DFT results

Within r²SCAN+rVV10, the reaction 1/2 H2(g) → H(surface) on H-adsorbed InP(110) (θ = 2.7 H/nm², initially adsorbate-free surface) (surface area of 1.47 nm² per cell) (remark: this method missed its lab check on metals) is found to have a mean ΔE$_{rxn}$ from zero up to this coverage of -0.18 eV and a mean reaction energy between 1.4 nm⁻² and this coverage of -0.20 eV.

Within HSE06+rVV10 on r²SCAN+rVV10 geometries, one Pb atom on free-standing pristine monolayer 1T-SnS2 (remark: not checked against measurements; may not be converged; the highest hop lies on one face, not in the crossing) is found to have a penetration barrier through the sheet from the landing site of 1.89 eV.

an adatom of C on free-standing monolayer h-BN was studied in hybrid DFT (HSE06) (remark: such sites, shapes and spins missed their lab check), where its overall spin moment when the charge is -1 equals 1 μ_B, its nearest-neighbor C–B distance in charge state -1 equals 1.60 Å, its net atomic charge of C from Bader analysis, charge state -1 equals -1.00 e, its overall spin moment when the charge is -2 equals 0.0 μ_B, its nearest-neighbor C–B distance in charge state -2 equals 1.58 Å and its net atomic charge of C from Bader analysis, charge state -2 equals -1.66 e.

The Au$_{\mathrm{Si}}$-In$_{\mathrm{Si}}$ associate in diamond cubic silicon (total magnetic moment 1 μB for q = -1 and 0 μB for q = -2) was studied in DFT (r2SCAN) (remark: one charge would lose its carrier to a band; such barriers missed their lab check, and real ones can be far lower), where its Marcus barrier for electron capture in charge state -1 equals 0.13 eV and its Marcus barrier for valence-band hole capture by the -2 charge state equals 1.76 eV.

Within optB88-vdW//rev-vdW-DF2, *CHCC → *CH + *C2 on the Si-terminated (111) facet of CoSi$_{2}$ (remark: the same calculation in rev-vdW-DF2 missed its lab check) is found to have a transition-state energy relative to the adsorbed reactant of 1.24 eV.

Within LAK on r²SCAN geometries, an O atom (bonded to 5 Zn; 3.12 Å from the defect) at interstitial H (charge +1; as a hydroxyl; nearest metals Zn at 2.4 Å, Zn at 2.5 Å, Zn at 2.5 Å, Zn at 2.6 Å and Zn at 2.6 Å) in a-GaZnO (Ga:Zn = 1:5) (remark: such values missed their lab check; a learned potential made the glass) is found to have a ¹⁷O quadrupole coupling constant (C_Q) of -1.97 MHz.

The reaction O-H* + AlMe2(OiPr) → O-AlMe(OiPr)* + CH4 (AlMe2(OiPr) = isopropoxodimethylaluminium) at a full inhibitor layer of aniline (bound by aniline + OH* → C6H6N* + H2O; 4.5 per nm²), less one molecule per cell, on amorphous Al2O3 with 7.2 OH per nm² (1.11 nm² cell) was studied in r²SCAN+rVV10 (remark: an unconfirmed saddle; one patch of a glass that a learned potential made; other bonds change too; the slab has a lower form), where its interatomic distance between the reacting hydrogen and carbon atoms at the transition state equals 1.47 Å, its interatomic distance between the reacting aluminum and oxygen atoms at the transition state equals 1.99 Å, its interatomic distance between the reacting oxygen and hydrogen atoms at the transition state equals 1.23 Å and its interatomic distance between the reacting aluminum and carbon atoms at the transition state equals 2.12 Å.

Within transition-state theory on optB88-vdW//r²SCAN+rVV10, MoCl5 adsorbed on a full inhibitor layer of butanethiol (bound by BuSH → C4H9S* + H*; 0.7 per nm²) on dehydrated a-SiO$_{2}$ (1.4 free OH nm⁻², strained and exposed Si) (surface cell area 1.45 nm², p = 10 Pa) (remark: not checked against measurements; one patch of a glass that a learned potential made; the slab has a lower form; with estimated vibrations) is found to have a log10(equilibrium coverage) of the molecularly adsorbed species at 400 °C, as a fraction of sites and with reactions neglected of -7.6.

Within rev-vdW-DF2, WO$_{2}$(ads) → WO(ads) + O(ads) on the W(110) surface (remark: this method puts whole depositions too far uphill) is found to have a reaction energy with each species adsorbed separately of 0.20 eV.

Within r²SCAN with HSE06 band edges, interstitial Ru in tetragonal BaTiO3 (P4mm) (remark: the perfect host is probably unstable at 0 K; a lower state may be missing; less sure for a partly filled d or f shell; the host's gap is unsure) is found to have a (+4/+3) transition level above the valence band of 1.01 eV, a (+4/+3) transition level below the conduction band of 2.30 eV, a (+1/0) donor level above the valence band of 2.86 eV and a (+1/0) donor level below the conduction band of 0.45 eV.

Within LAK on r²SCAN geometries, a Ga atom (with a share of the trapped electrons; neighbours O at 1.85, 1.98, 2.03 and 2.05 Å; nearest metal Ga at 2.55 Å; 2.21 Å from the defect) at an O vacancy holding one H (charge -1; as H on metal; the missing O was bonded to 3 Ga; nearest metals Ga at 2.1 Å, Ga at 2.2 Å, Ga at 2.3 Å, Ga at 3.1 Å and Ga at 3.7 Å) in amorphous In-Ga oxide (In:Ga = 1:5) (remark: such values missed their lab check; a learned potential made the glass; metals trap two of the electrons, and in HSE06 such forms are almost never as stable as charge +1; includes a lasting rearrangement of the glass) is found to have a ⁷¹Ga C_Q of -23.5 MHz and an EFG asymmetry parameter η of 0.41.

Within HSE06 (partly with r²SCAN force constants) + T-matrix, a B$_{\mathrm{Si}}$ center in zinc-blende Ge$_{0.5}$Si$_{0.5}$ (modeled as ordered, charge state q = -1) (remark: not checked against measurements; the real, disordered material conducts heat much less well) is found to have a phonon frequency at the scattering resonance of 4.8 THz.

A Zn atom (bonded to 5 O; 2.78 Å from the defect) at an O vacancy (charge +2; the missing O was bonded to 1 In and 2 Ga; nearest metals Ga at 1.9 Å, Ga at 2.2 Å, In at 2.3 Å, Zn at 2.8 Å and Zn at 2.9 Å) in amorphous InGaZnO4 was studied in DFT (r2SCAN) (remark: such values missed their lab check; a learned potential made the glass), where its QCC C_Q for Zn-67 equals -17.0 MHz and its EFG asymmetry parameter η equals 0.55.

Ru_i in amorphous Y$_{2}$Si$_{2}$O$_{7}$ (total cell charge +2, mean over cells of the lowest-energy site) was studied in DFT (r2SCAN) (remark: this method missed its lab check; a learned potential made the glass), where its nearest-neighbor distance of Ru equals 1.98 Å.

Within RPBE-D3//r²SCAN+rVV10, AlCl3 on clean monoclinic HfO2(001) (molecular adsorbate, areal density 0.95 nm⁻²) (remark: not checked against measurements; counts from the monomer, though the vapour can be largely dimers; the surface is metastable, as it has a lower form; at best metastable, as a reacted form is lower in r2SCAN+rVV10) is found to have an adsorption energy (negative if bound) of -2.55 eV.

Pca21-phase HfO$_{2}$ with silicon on 6.25% of its cation sites and charge-uncompensated vacancies on 1.56% of its O sites (fully relaxed, one Hf$_{30}$Si$_{2}$O$_{63}$ special quasirandom structure (SQS), single-domain, x_1 along the long axis and x_3 along P, with P referenced to fluorite) was studied in hybrid DFT (HSE06) (remark: not checked against measurements), where its piezoelectric constant e$_{33}$ equals -1.85 C/m², its piezoelectric constant e$_{31}$ equals -2.36 C/m², its piezoelectric constant e$_{32}$ equals -1.29 C/m², its piezoelectric constant e$_{15}$ equals -0.57 C/m² and its piezoelectric constant e$_{24}$ equals 0.63 C/m².

The reaction Ru(C6H6)(chd) → Ru(C6H6)* + chd (Ru(C6H6)(chd) = (benzene)(1,3-cyclohexadiene)ruthenium) on amorphous Si3N4 with 4.3 NH2 and 4.3 NH per nm² (1.16 nm² cell) was studied in HSE06-D3(BJ)//r²SCAN+rVV10 (remark: r2SCAN+rVV10 missed its lab check on barriers; a lower path may exist; from a constrained structure, not a true saddle; its edge-sharing tetrahedra may be unusually reactive; one patch of a glass that a learned potential made; the slab has a lower form), where its transition-state energy relative to the adsorbed state equals 2.70 eV and its E$_{TS}$ relative to the separated reactants equals 1.67 eV.

Within detailed balance with unit sticking on r²SCAN+rVV10//rev-vdW-DF2, Al(N(CH$_{3}$)$_{2}$)(CH$_{3}$)$_{2}$(ads) on Al$_{3}$Sc(111) terminated by a mixed Al/Sc layer (remark: the same calculation in rev-vdW-DF2 missed its lab check on binding energies) is found to have a log10 of the rate constant for desorption in s⁻¹ at 200 °C of 1.2, a log10 of the rate constant for desorption in s⁻¹ at 300 °C of 4.4 and a log10 of the rate constant for desorption in s⁻¹ at 400 °C of 6.5.

Within r²SCAN + T-matrix and Boltzmann transport, a Zn$_{\mathrm{C}}$ center in cubic carbon (Fd$\bar{3}$m) (charge -2, defect conc. 1E20 cm-3, w/o free-carrier scattering) (remark: this method missed its lab check on dopants that give free carriers) is found to have a lattice thermal conductivity κ$_{L}$ at 300 K for a boundary mean free path of 20 nm of 61.9 W/mK, a lattice thermal conductivity κ$_{L}$ at 300 K for a boundary mean free path of 100 nm of 163 W/mK and a lattice thermal conductivity κ$_{L}$ at 300 K for a boundary mean free path of 1000 nm of 304 W/mK.

P on Al's site in wurtzite AlN (P63mc) (charge -3, spin 1/2, about C1 symmetry, nucleus: Al with 4 N at 1.82 to 1.89 Å, 3.13 Å from the atom with the most spin) was studied in r²SCAN on HSE06 geometries (remark: this charge is never the stable one), where its ²⁷Al quadrupolar coupling constant equals -3.49 MHz and its N↑ − N↓ in the atom's Voronoi cell equals 0.010 electrons.

Within RPBE//r²SCAN+rVV10, the reaction Si2Cl6 → Si(SiCl3)Cl2* + Cl* on clean TiN(100) surface (A = 1.16 nm² per cell) (remark: not checked against measurements; the product is barely a minimum) is found to have a reaction energy before product desorption, relative to the separated reactants of -0.26 eV.

Tetrakis(dimethylamido)hafnium adsorbed on a full inhibitor layer of hexanethiol (bound by HexSH → C6H13S* + ½ H2; 5.7 per nm²) on bare (0001) face of ruthenium (A = 1.57 nm² per cell) was studied in r²SCAN+rVV10 (remark: not checked against measurements), where its energy of molecular adsorption, with negative values meaning bound equals -0.49 eV.

rhombohedral BaNi$_{12}$B$_{6}$ (R$\bar{3}$m) (at the r2SCAN equilibrium geometry) was studied in PBEsol + Boltzmann transport with a constant mean free path (remark: the same calculation in r2SCAN missed its lab check), where its Hall carrier density at 295 K from the absolute value of the average Hall coefficient equals 6.33 ×10²² cm⁻³ and its Hall mobility per nanometre of carrier mean free path (T = 295 K) equals 0.628 cm2/V·s.

Within hybrid DFT (HSE06), Al_Hf in an amorphous-HfO$_{2}$ stack between TaN(001) electrodes carrying 4.8×10¹⁴ additional O per cm² (interface 1, a-HfO$_{2}$ side, 9.7 Å from the electrode's surface plane, site bonded to 7 O, 8.0×10¹³ /cm²) (remark: one site in one model) is found to have a charge state adopted at the electrode's Fermi energy of -1 e, a change in the electrode's Bader electron count caused by the defect of -0.46, a shortest bond length of the Al atom, to O of 1.8 Å and a Bader charge on Al of 2.58 e.